Simulation summary

formula, case, theory, remark, dissociation energy at 0 K [eV]
loss of H⁻ from gaseous CHBr⁻ to give CBr, -, ωB97M-V//ωB97X-D3(BJ), not checked against measurements, 4.11
gas-phase dissociation SiMeI2⁺ → SiMeI + I⁺, -, ωB97M-V//ωB97X-D3(BJ), not checked against measurements, 5.17
reaction GeCl₂I⁺(g) → GeCl₂(g) + I⁺(g), -, ωB97M-V//ωB97X-D3(BJ), not checked against measurements, 2.82
reaction ZrCl₃(OAc)⁺(g) → ZrCl₂(OAc)(g) + Cl⁺(g), -, ωB97M-V//ωB97X-D3(BJ), not checked against measurements, 7.35
gas-phase dissociation CoCp(OH2)⁻ (rearranged) → CoCp⁻ + H2O, -, ωB97M-V//ωB97X-D3(BJ), not checked against measurements; a structure keeps a stray imaginary mode, 1.51
unimolecular dissociation pathway Al(SH)₃⁻ → SH⁻ + Al(SH)₂ in vacuum, -, ωB97M-V//ωB97X-D3(BJ), not checked against measurements, 2.47
gas-phase dissociation Ru(chd)(CO)⁻ → Ru(CO)⁻ + chd, "chd: 1,3-cyclohexadiene", ωB97M-V//ωB97X-D3(BJ), not checked against measurements, 2.27
CH⁺ formation from gaseous C₂H⁺ by neutral loss of C, parent molecule: ethynyl radical, ωB97M-V//ωB97X-D3(BJ), not checked against measurements, 6.69
the gas-phase dissociation MoCl4(OEt)⁻ → MoCl3(OEt) + Cl⁻, -, ωB97M-V//ωB97X-D3(BJ), not checked against measurements, 2.46
gas-phase dissociation SnMe(OH)⁺ → Sn(OH) + CH3⁺, -, ωB97M-V//ωB97X-D3(BJ), not checked against measurements, 3.97
reaction CH₃CHF₂⁺(g) → CH₃CHF(g) + F⁺(g), "parent molecule: 1,1-difluoroethane", ωB97M-V//ωB97X-D3(BJ), not checked against measurements, 11.08
cleavage of free GaCl₂(NSi₂H₆)⁺ into GaCl₂ and NSi₂H₆ with the charge remaining on GaCl₂, -, ωB97M-V//ωB97X-D3(BJ), not checked against measurements, 2.62
gas-phase reaction Rh(CO)₂⁻ → Rh(CO)⁻ + CO, -, ωB97M-V//ωB97X-D3(BJ), "not checked against measurements; unsure, as CCSD(T) disagrees", 2.20
the gas-phase dissociation MoMeCl⁻ → MoMe⁻ + Cl, -, ωB97M-V//ωB97X-D3(BJ), not checked against measurements, 4.99
the gas-phase dissociation GeH2Me⁻ → GeHMe + H⁻, -, ωB97M-V//ωB97X-D3(BJ), not checked against measurements, 2.95
the gas-phase dissociation SbH2(OMe)⁻ → SbH(OMe) + H⁻, -, ωB97M-V//ωB97X-D3(BJ), not checked against measurements, 1.98